Calculated properties

At the MACE-MPA-0 (machine-learned potential) level, orthorhombic V₅Ni in Cmmm, No. 65 shows a shear modulus (Hill average) of 57.27 GPa, a Young's modulus (Hill average) of 156.1 GPa, a Poisson's ratio (Hill average) of 0.363, a longitudinal speed of sound in a polycrystal of 6.296 km/s, a transverse speed of sound in a polycrystal of 2.921 km/s and an elastic Debye temperature of 417.4 K.

According to PET-OMat-S (machine-learned potential), V2AlN in P63/mmc has a shear modulus (Hill average) of 108.2 GPa, a Young's modulus (Hill average) of 265.6 GPa, an elastic constant C11 of 287.1 GPa, an elastic constant C12 of 55.26 GPa, an elastic constant C13 of 122.0 GPa and an elastic constant C33 of 307.9 GPa.

At the MACE-MPA-0 (machine-learned potential) level, orthorhombic ZrRh₂ in Pnma, No. 62 shows a shear modulus (Hill average) of 58.72 GPa, a Young's modulus (Hill average) of 160.3 GPa, a Poisson's ratio (Hill average) of 0.365, a longitudinal speed of sound in a polycrystal of 5.232 km/s, a transverse speed of sound in a polycrystal of 2.415 km/s and an elastic Debye temperature of 319.2 K.

At the SevenNet-0+D3(BJ) (machine-learned potential) level, triclinic BaSi₇P₁₀ in P1, No. 1 shows a shear modulus (Hill average) of 19.47 GPa, a Young's modulus (Hill average) of 52.13 GPa and a Poisson's ratio (Hill average) of 0.339.

According to SevenNet-l3i5+D3(BJ) (machine-learned potential), monoclinic Tl₃InSc₄O₈ in Pm, No. 6 has a shear modulus (Hill average) of 16.69 GPa, a Young's modulus (Hill average) of 44.74 GPa, a highest zone-centre vibration of the computed cell of 691.1 cm⁻¹, an energy of mixing from TlScO2 and InScO2 in the Ima2 structure of -2.813 meV/atom, a Poisson's ratio (Hill average) of 0.340 and a longitudinal speed of sound in a polycrystal of 3.390 km/s.

According to DFT-PBEsol, monoclinic K₅RbBr₆ in Cm, No. 8 has a shear modulus (Hill average) of 7.28 GPa, a Young's modulus (Hill average) of 18.76 GPa, a highest zone-centre vibration of the computed cell of 144.4 cm⁻¹, an energy of mixing from RbBr and KBr in the R3m structure of 0.591 meV/atom, a Poisson's ratio (Hill average) of 0.289 and a longitudinal speed of sound in a polycrystal of 2.899 km/s.

According to PET-OMat-S (machine-learned potential), tetragonal Sr₃Au₂Sn in P4/mmm, No. 123 has a shear modulus (Hill average) of 14.11 GPa, a Young's modulus (Hill average) of 37.22 GPa, an elastic constant C11 of 46.03 GPa, an elastic constant C12 of 34.86 GPa, an elastic constant C13 of 22.60 GPa and an elastic constant C33 of 55.81 GPa.

At the MACE-MPA-0 (machine-learned potential) level, orthorhombic W₄Mn₃Cr₅Ge₂Si₂ in Fmm2, No. 42 shows a shear modulus (Hill average) of 79.75 GPa, a Young's modulus (Hill average) of 206.5 GPa, a highest zone-centre vibration of the computed cell of 264.2 cm⁻¹, an energy of mixing from W2Mn4GeSi and W2Cr4GeSi in the P4/mmm structure of 4.459 meV/atom, a Poisson's ratio (Hill average) of 0.295 and a longitudinal speed of sound in a polycrystal of 5.016 km/s.

At the PET-OMat-S (machine-learned potential) level, orthorhombic Fe₂Pt₃Al in Cmmm, No. 65 shows a shear modulus (Hill average) of 79.35 GPa, a Young's modulus (Hill average) of 202.1 GPa, a Poisson's ratio (Hill average) of 0.274, a longitudinal speed of sound in a polycrystal of 4.238 km/s, a transverse speed of sound in a polycrystal of 2.367 km/s and an elastic Debye temperature of 324.4 K.

At the PET-MAD-S 1.6 (machine-learned potential) level, rhombohedral RuPdSi₄ in R3̄m, No. 166 shows a shear modulus (Hill average) of 14.78 GPa, a Young's modulus (Hill average) of 42.89 GPa, an elastic constant C11 of 172.9 GPa, an elastic constant C12 of 132.5 GPa, an elastic constant C13 of 127.3 GPa and an elastic constant C33 of 191.7 GPa.

According to PET-OMat-S (machine-learned potential), orthorhombic Ta₅Nb₃Ru in Imm2, No. 44 has a shear modulus (Hill average) of 48.36 GPa, a Young's modulus (Hill average) of 134.1 GPa, a highest zone-centre vibration of the computed cell of 206.6 cm⁻¹, an energy of mixing from Ta8Ru and Nb8Ru in the I4/mmm structure of 1.351 meV/atom, a Poisson's ratio (Hill average) of 0.387 and a longitudinal speed of sound in a polycrystal of 4.421 km/s.

At the rVV10 level, trigonal Ac₂SiBr₂ in P3̄m1, No. 164 shows a shear modulus (Hill average) of 15.78 GPa, a Young's modulus (Hill average) of 39.94 GPa, an elastic constant C11 of 65.50 GPa, an elastic constant C12 of 24.08 GPa and an elastic constant C13 of 20.97 GPa.

At the PET-OMat-S (machine-learned potential) level, cubic Au₁₂Zn₃Cu in Im3̄m, No. 229 shows a shear modulus (Hill average) of 18.85 GPa, a Young's modulus (Hill average) of 53.85 GPa, a highest zone-centre vibration of the computed cell of 139.1 cm⁻¹, an energy of mixing from Au3Cu and Au3Zn in the Pm-3m structure of -1.652 meV/atom, a Poisson's ratio (Hill average) of 0.429 and a longitudinal speed of sound in a polycrystal of 3.068 km/s.

At the PET-OMAD-S (machine-learned potential) level, monoclinic Ba₂Pt₂Ga₂SnPbGe₂ in C2, No. 5 shows a shear modulus (Hill average) of 30.67 GPa, a Young's modulus (Hill average) of 80.15 GPa, a highest zone-centre vibration of the computed cell of 209.5 cm⁻¹, an energy of mixing from BaPtGaSnGe and BaPtGaPbGe in the Aem2 structure of 1.782 meV/atom, a Poisson's ratio (Hill average) of 0.307 and a longitudinal speed of sound in a polycrystal of 3.483 km/s.

At the SevenNet-0 (machine-learned potential) level, orthorhombic Ti₃NbNiCu₃ in Pmm2, No. 25 shows a shear modulus (Hill average) of 33.50 GPa, a Young's modulus (Hill average) of 94.13 GPa, a highest zone-centre vibration of the computed cell of 254.4 cm⁻¹, a Poisson's ratio (Hill average) of 0.405, a longitudinal speed of sound in a polycrystal of 5.466 km/s and a transverse speed of sound in a polycrystal of 2.186 km/s.

At the PET-OMat-S (machine-learned potential) level, monoclinic Tl₃In₂I₅ in C2/m, No. 12 shows a shear modulus (Hill average) of 5.39 GPa, a Young's modulus (Hill average) of 14.28 GPa, a Poisson's ratio (Hill average) of 0.324, a longitudinal speed of sound in a polycrystal of 1.940 km/s, a transverse speed of sound in a polycrystal of 0.989 km/s and an elastic Debye temperature of 93.10 K.

According to DFT-PBEsol, W2Mo5 in I4/mmm has a shear modulus (Hill average) of 134.4 GPa, a Young's modulus (Hill average) of 349.6 GPa, an elastic constant C11 of 507.1 GPa, an elastic constant C12 of 185.4 GPa, an elastic constant C13 of 182.9 GPa and an elastic constant C33 of 512.7 GPa.

At the DFT (r2SCAN) level, tetragonal MnRh₅Cu₂ in I4/mmm, No. 139 (remark: doubtful) shows a shear modulus (Hill average) of 93.88 GPa, a Young's modulus (Hill average) of 245.6 GPa, an elastic constant C11 of 309.6 GPa, an elastic constant C12 of 171.6 GPa, an elastic constant C13 of 176.4 GPa and an elastic constant C33 of 257.9 GPa.

At the DFT (r2SCAN) level, AgSnSiAs3 in P1 shows a shear modulus (Hill average) of 27.77 GPa, a Young's modulus (Hill average) of 72.68 GPa, a highest zone-centre vibration of the computed cell of 405.4 cm⁻¹, an energy of mixing from AgSn2As3 and AgSi2As3 in the Cc structure of 0.523 meV/atom, a Poisson's ratio (Hill average) of 0.309 and a longitudinal speed of sound in a polycrystal of 4.337 km/s.

According to PET-MAD-S 1.6 (machine-learned potential), Sc2ZrN3 in P-3m1 has a shear modulus (Hill average) of 162.8 GPa, a Young's modulus (Hill average) of 387.7 GPa, an elastic constant C11 of 421.4 GPa, an elastic constant C12 of 98.88 GPa, an elastic constant C13 of 105.5 GPa and an elastic constant C33 of 420.3 GPa.

At the DFT-PBEsol level, trigonal Zr₆N₆TeS₂ in P3̄1m, No. 162 shows a shear modulus (Hill average) of 80.25 GPa, a Young's modulus (Hill average) of 206.2 GPa, a highest zone-centre vibration of the computed cell of 658.8 cm⁻¹, an energy of mixing from Zr2N2Te and Zr2N2S in the P-3m1 structure of 43.89 meV/atom, a Poisson's ratio (Hill average) of 0.285 and a longitudinal speed of sound in a polycrystal of 6.630 km/s.

According to PET-OMat-S (machine-learned potential), monoclinic Sn₃GeSi₂ in Cm, No. 8 has a shear modulus (Hill average) of 30.38 GPa, a Young's modulus (Hill average) of 75.62 GPa, a Poisson's ratio (Hill average) of 0.245, a Vickers hardness (empirical estimate) of 4.587 GPa, a longitudinal speed of sound in a polycrystal of 4.357 km/s and a transverse speed of sound in a polycrystal of 2.533 km/s.

According to PET-OMat-S (machine-learned potential), Rh2NiInC in P4/mmm has a shear modulus (Hill average) of 57.24 GPa, a Young's modulus (Hill average) of 156.7 GPa, an elastic constant C11 of 321.2 GPa, an elastic constant C12 of 153.3 GPa, an elastic constant C13 of 147.4 GPa and an elastic constant C33 of 259.9 GPa.

According to PET-OMAD-S (machine-learned potential), Cu3Pd3Au6In4 in Fmmm has a shear modulus (Hill average) of 24.88 GPa, a Young's modulus (Hill average) of 70.48 GPa, a highest zone-centre vibration of the computed cell of 189.8 cm⁻¹, a Poisson's ratio (Hill average) of 0.416, a longitudinal speed of sound in a polycrystal of 3.552 km/s and a transverse speed of sound in a polycrystal of 1.344 km/s.